PBEsol on r2SCAN+rVV10 geometries gives a free-standing (001) film of 6 cation layers cut from polar orthorhombic (Pca21) ZrO2 (polar axis c, with 1 HF taken up on each face per 27 Å² cell, faces named by its polarization as cut) (remark: not checked against measurements; the film left that phase as it relaxed, and what it became depends on the search; sensitive to the arrangement of H) an E_vac at the face with positive polarisation charge referenced to E_vac at the face with negative polarisation charge of -0.19 eV.
r2SCAN on r2SCAN+rVV10 geometries gives an unsupported 6-cation-layer (100) slab cleaved from ferroelectric o-Hf0.5Zr0.5O2 (Pca21) (polar along c, Hf and Zr ordered in alternate layers, after adsorption of 4 H2O on each face of the 26 Å² cell) (remark: not checked against measurements; some molecules are loosely bound and turn easily; sensitive to the arrangement of H) an E_vac at the face with positive polarisation charge referenced to E_vac at the face with negative polarisation charge of -0.27 eV.
LDA on r2SCAN+rVV10 geometries predicts that an unsupported 8-cation-layer (011) slab cleaved from ferroelectric o-HfO2 (Pca21) (polar c axis, coverage of 2 H2O per 37 Å² on each face) (remark: not checked against measurements; sensitive to the arrangement of H) has an E_vac at the face with positive polarisation charge referenced to E_vac at the face with negative polarisation charge of -2.22 eV.